DFT results

MoO2Cl2 adsorbed on a full inhibitor layer of acetic acid (bound by AcOH + OH* → C2H3O2* + H2O; 3.4 per nm²) on amorphous SiO2 with 4.1 OH per 100 Å² of surface (A = 1.45 nm² per cell) was studied in HSE06-D3(BJ)//r2SCAN+rVV10 (remark: not checked against measurements; one patch of a glass that a learned potential made; the slab has a lower form), where its molecular adsorption energy (negative if bound) equals -0.80 eV.

Within optB88-vdW//r2SCAN+rVV10, MoOF4 adsorbed on a full inhibitor layer of bis(dimethylamino)dimethylsilane (bound by SiMe2(NMe2)2 + H* → SiC4H12N* + C2H7N; 1.8 per nm²) on amorphous Al2O3 with 7.2 OH per 100 Å² of surface (A = 1.11 nm² per cell) (remark: not checked against measurements; includes a rearrangement of the surface; one patch of a glass that a learned potential made; the slab has a lower form) is found to have a molecular adsorption energy (negative if bound) of -1.34 eV.

Within optB88-vdW//r2SCAN+rVV10, methoxytrimethylsilane adsorbed on clean W(110) surface (A = 1.13 nm² per cell) (remark: not checked against measurements) is found to have a molecular adsorption energy (negative if bound) of -0.88 eV.

Tricarbonyl(1,3-cyclohexadiene)ruthenium adsorbed on amorphous Ta2O5 with 4.7 OH per 100 Å² of surface (A = 1.27 nm² per cell) was studied in rev-vdW-DF2//r2SCAN+rVV10 (remark: not checked against measurements; one patch of a glass that a learned potential made; the slab has a lower form), where its molecular adsorption energy (negative if bound) equals -0.94 eV.

Within r2SCAN+rVV10, methoxo(methyl)bis(methylcyclopentadienyl)hafnium adsorbed on a full inhibitor layer of pyridine (bound by pyridine → pyridine*; 2.5 per nm²), less one molecule per cell, on bare Ru(0001) (1.57 nm² cell) (remark: not checked against measurements) is found to have a molecular adsorption energy (negative if bound) of -1.52 eV.

Within optB88-vdW//r2SCAN+rVV10, tricarbonyl(trimethylenemethane)ruthenium adsorbed on clean Ir(111) surface (A = 1.02 nm² per cell) (remark: not checked against measurements; the adsorbed molecule has a nearly broken bond) is found to have a molecular adsorption energy (negative if bound) of -2.95 eV.

Within rev-vdW-DF2//r2SCAN+rVV10, HfCl4 adsorbed on a full inhibitor layer of 3-hexyne (bound by hexyne → C6H9* + ½ H2; 3.3 per nm²), less one molecule per cell, on bare Mo(110) (1.54 nm² cell) (remark: not checked against measurements; it binds more strongly between the inhibitors) is found to have a molecular adsorption energy (negative if bound) of -0.45 eV.

Within r2SCAN+rVV10, H2O adsorbed on a full inhibitor layer of butylphosphonic acid (bound by BuPO3H2 + OH* → PC4H10O3* + H2O; 5.6 per nm²) on Cu native-oxide surrogate, Cu2O(100) with 5.6 bridging OH per square nanometer (A = 1.43 nm² per cell) (remark: this method missed its lab check on layers' densities and losses) is found to have a molecular adsorption energy (negative if bound) of -0.16 eV.